Calculated properties

Within LDA, a tin-for-arsenic substitution (site 1 of 3) in tetragonal CuZr₂As₄ [#115] (1 in every 16 substituted) is found to have a N(E) within ~0.4 eV of E_F of 0.260 states/eV per atom.
Within r²SCAN, a silicon-for-antimony substitution in trigonal HgSbAs [#156] (1 in every 9 substituted) (remark: doubtful) is found to have a N(E) within ~0.4 eV of E_F of 0.258 states/eV per atom.
Within mBEEF, Sr2Rh3Sn [R-3m] is found to have a N(E) within ~0.4 eV of E_F of 0.570 states/eV per atom.
Zn substituting for Pt in CaPtIn5 [P4/mmm] (1 in 4) was studied in HSE, where its N(E) within ~0.4 eV of E_F equals 0.339 states/eV per atom.
Neutral hafnium on the gallium site in orthorhombic Ga₂Au₂HfLa [#38] (24-atom supercell) was studied in HSE, where its N(E) within ~0.4 eV of E_F equals 0.475 states/eV per atom.
Cu8Ti3 [C2/m] was studied in optPBE-vdW, where its N(E) within ~0.4 eV of E_F equals 0.732 states/eV per atom, its spin polarization near the Fermi level equals 3.37 % and its largest local magnetic moment (spin contribution) equals 0.316 Bohr magnetons.
Within r²SCAN, B substituting for C (next to 2 Ta and 4 Ti) in Ti5Ta3C4 [Cm] (1 in 8) is found to have a N(E) within ~0.4 eV of E_F of 0.564 states/eV per atom.
A rhenium-for-hafnium substitution in rock-salt hafnium(III) nitride [#225] (1 in every 16 substituted) was studied in r2SCAN+SOC, where its N(E) within ~0.4 eV of E_F equals 0.302 states/eV per atom.